Computed values

| Crystal | Space group | System | Functional | Remark | Result |
|---|---|---|---|---|---|
| ordered Mg0.75Zn0.25Te | P-43m | lithium at the zinc position | r2SCAN+rVV10 with HSE06 band edges | further charges may be stable | transition level above valence band (0/-1) 0.48 eV; transition level below conduction band (0/-1) 2.34 eV |
| low quartz (SiO2) | - | carbon at the oxygen position complexed with gallium at the silicon position | PBE0 | C_O–Ga_Si(+1) has rearranged away from the named sites; C_O–Ga_Si can rearrange into a lower defect | transition level above valence band (+1/0) 4.37 eV |
| yttrium aluminum garnet (Al5Y3O12) | - | tantalum at the yttrium position | r2SCAN with HSE06 band edges | - | transition level above valence band (+2/+1) 3.56 eV; transition level below conduction band (+2/+1) 2.69 eV; transition level above valence band (+1/0) 4.99 eV; transition level below conduction band (+1/0) 1.26 eV; transition level above valence band (0/-1) 6.08 eV; transition level below conduction band (0/-1) 0.17 eV |
| alpha-V2Mg2O7 | - | magnesium self-interstitial | r2SCAN with HSE06 band edges | further charges may be stable | transition level above valence band (+2/+1) 2.69 eV; transition level below conduction band (+2/+1) 2.09 eV; transition level above valence band (+1/0) 3.49 eV; transition level below conduction band (+1/0) 1.30 eV |
| wolframite InTaO4 | P2/c | Ta vacancy | r2SCAN with HSE06 band edges | further charges may be stable | transition level above valence band (-1/-4) 2.79 eV; transition level below conduction band (-1/-4) 2.51 eV; transition level above valence band (-4/-5) 3.03 eV; transition level below conduction band (-4/-5) 2.27 eV |
| AgMg2AlTe4 | I-42m | Mg on Ag's site | HSE06 | further charges may be stable | transition level above valence band (+1/0) 2.64 eV; transition level below conduction band (+1/0) 0.04 eV |
| ordered Mg0.5Cd0.5O | R3m | fluorine at the oxygen position, Wyckoff position 3a (0, 0, 0.89) | HSE06 | - | transition level above valence band (+1/0) 2.11 eV; transition level below conduction band (+1/0) 0.06 eV |
| Al2GaSb3 | Cc | carbon at the antimony position, Wyckoff position 4a (0.12, 0.25, 0.88) | HSE06 | - | transition level above valence band (0/-1) 0.03 eV; transition level below conduction band (0/-1) 1.56 eV |
| HgCd3Se4 | Pmn21 | Li on Cd's site, site 2a at 0 0.83 0.5 | r2SCAN+rVV10 with HSE06 band edges | - | transition level above valence band (0/-1) 0.05 eV; transition level below conduction band (0/-1) 1.09 eV |
| 2H-SnS2 | P-3m1 | P on S's site | HSE06 | further charges may be stable | transition level above valence band (+3/-1) 1.33 eV; transition level below conduction band (+3/-1) 0.98 eV |
| monoclinic HfO2 | - | aluminum at the hafnium position complexed with nitrogen at the oxygen position | PBE0 | - | transition level above valence band (+3/+2) 1.90 eV; transition level above valence band (+2/-2) 2.79 eV |
| ordered Sb2Se0.75S2.25 | P-1 | antisite sulfur on the antimony sublattice, site multiplicity 2, Wyckoff letter i, coordinates 0.36, 0.17, 0.47 | r2SCAN+rVV10 with HSE06 band edges | - | transition level above valence band (+1/-1) 0.56 eV; transition level below conduction band (+1/-1) 1.12 eV |
| Bi4Ni4Hf3 | I-42m | carbon at the bismuth position, 4e site (0, 0, 0.27) | r2SCAN with HSE06 band edges | - | transition level above valence band (+1/0) 0.29 eV; transition level below conduction band (+1/0) 0.27 eV |
| Mg3MoN4 | Pmn21 | interstitial N | r2SCAN with HSE06 band edges | further charges may be stable | transition level above valence band (0/-1) 2.92 eV; transition level below conduction band (0/-1) 1.33 eV; transition level above valence band (-1/-3) 4.22 eV; transition level below conduction band (-1/-3) 0.03 eV |
| Ba3Ti2O7 | Fmm2 | Ta on Ti's site | HSE06 | further charges may be stable | transition level above valence band (+1/0) 3.52 eV; transition level below conduction band (+1/0) 0.35 eV |
| Y2BaTe4 | Pnma | interstitial hydrogen | DD-RSH-CAM | - | transition level above valence band (+1/-1) 0.86 eV; transition level below conduction band (+1/-1) 0.73 eV |